Computed values

tetragonal CaYS2 in P4/mmm, #123 by r2SCAN meta-GGA => nearest-neighbour bond length d(Ca–S) 2.79 angstrom, nearest-neighbour bond length d(Y–S) 2.79 angstrom
Zn2In2Sn in P4/mbm by r2SCAN meta-GGA => DOS(EF) 0.42 per eV per atom
tetragonal Ba2Pd4Ge3Sb in P-4m2, #115 by r2SCAN meta-GGA => calculated energy band gap 0.00 eV
cubic WNi4Pt in F-43m, #216 by r2SCAN meta-GGA => cell volume per atom 11.8 Å^3/atom
orthorhombic SnSbF5 in Pbcm, #57 by r²SCAN+rVV10 => main component Vzz of the EFG tensor at Sn -16.9 ×10²¹ V/m², tin electric field gradient (EFG) asymmetry parameter 0.07, main component Vzz of the EFG tensor at Sb -33.8 ×10²¹ V/m², antimony electric field gradient (EFG) asymmetry parameter 0.04, Sb NQCC (absolute value) 443 MHz, Sb NQR frequency ν_NQR (highest line) 133 MHz
tetragonal Mn2FeNi in I-4m2, #119 by r2SCAN meta-GGA => real part of the dielectric function at 633 nm 7.4, ε″(633 nm) 23
orthorhombic TaVAl in Imma, #74 by r2SCAN meta-GGA => formation energy -0.25 eV atom⁻¹
La2Pt3Ge4Si in P-4m2 by r2SCAN meta-GGA => 4s orbital population per Ge atom (occupied states) 1.4, centroid of the occupied Ge 4s PDOS (EF = 0) -9.13 eV, 4p orbital population per Ge atom (occupied states) 2.7, centroid of the occupied Ge 4p PDOS (EF = 0) -3.90 eV, 3p orbital population per Si atom (occupied states) 2.5, centroid of the occupied Si 3p PDOS (EF = 0) -4.35 eV
C8H20ClCrNO3 in C2 by r²SCAN+rVV10 => 2p orbital population per C atom (occupied states) 3.1, C 2p-band center vs. VBM (occupied states) -3.68 eV, 2p orbital population per O atom (occupied states) 4.6, O 2p-band center vs. VBM (occupied states) -1.66 eV, 3p orbital population per Cl atom (occupied states) 5.4, Cl 3p-band center vs. VBM (occupied states) -1.56 eV
tetragonal Mn5Sn7 in I4mm, #107 by r2SCAN meta-GGA => calculated band-gap energy (incl. SOC) 0.00 eV
monoclinic Tl2Ag2ThS4 in C2/m, #12 by r²SCAN+rVV10 => hole effective mass along the b axis 0.79 m_0, hole effective mass at 16 degrees from the crystallographic a direction 3.4 m_0, hole eff. mass (16° from ab-plane normal) 6.6 m_0
BaPdCl4 in Pbcn by r²SCAN+rVV10 => VB1–VB2 splitting 0.00 eV